{"formula": "InZn2AgSc4", "sg": "R-3m, no. 166", "case": "Al(Zn), 1 in every 8 substituted", "xc": "SevenNet-l3i5 (machine-learned potential)", "substitutional energy [eV]": -0.21}
{"formula": "L12 Pt3Ag", "sg": "Pm-3m", "case": "Al substituting for Pt, 1 in 24", "xc": "r2SCAN", "substitutional energy [eV]": -2.04}
{"formula": "Zn2Ni3Mn", "sg": "P4/mmm, no. 123", "case": "Al(Zn), 1 in every 8 substituted", "xc": "r2SCAN", "substitutional energy [eV]": -0.88}
{"formula": "beta′-MoO3", "sg": "P21/c, no. 14", "case": "Hf(Mo) (site 2 of 2), 1 in every 8 substituted", "xc": "HSE06", "remark": "doubtful: the cell isn't fully relaxed", "substitutional energy [eV]": -0.56}
{"formula": "ZnTe", "sg": "P6422", "case": "Ti substituting for Zn, 1 in 12", "xc": "SevenNet-0 (machine-learned potential)", "substitutional energy [eV]": -0.28}
{"formula": "GeS2", "sg": "I-42d, no. 122", "case": "Si(Ge), 1 in every 16 substituted", "xc": "PBEsol", "substitutional energy [eV]": -1.00}
{"formula": "H6AlO4Br", "sg": "C2/c, no. 15", "case": "Cl(Br), 1 in every 4 substituted", "xc": "SevenNet-0+D3(BJ) (machine-learned potential)", "substitutional energy [eV]": -0.24}
{"formula": "CdCuNaS2", "sg": "P3m1, no. 156", "case": "Ag(Cd), 1 in every 9 substituted", "xc": "r²SCAN+SOC", "remark": "doubtful", "substitutional energy [eV]": 0.79}
{"formula": "Ti7HfC2N2", "sg": "Pmm2, no. 25", "case": "Si(C) (site 2 of 2), 1 in every 8 substituted", "xc": "PBEsol", "substitutional energy [eV]": 2.66}
{"formula": "alpha′-Ag3In", "sg": "Pm-3m", "case": "Lu substituting for Ag, 1 in 24", "xc": "r²SCAN+SOC", "remark": "doubtful", "substitutional energy [eV]": -0.72}
{"formula": "CuK2Rb3Sb2", "sg": "R-3m, no. 166", "case": "Ca(Rb) (next to 3 Cu, 4 K, 4 Rb and 3 Sb), 1 in every 12 substituted", "xc": "LDA", "remark": "doubtful: it includes the strain energy of another functional's geometry", "substitutional energy [eV]": 0.51}
{"formula": "BiInMn2O6", "sg": "R3", "case": "Sb substituting for Bi, 1 in 4", "xc": "r2SCAN", "remark": "doubtful", "substitutional energy [eV]": 0.45}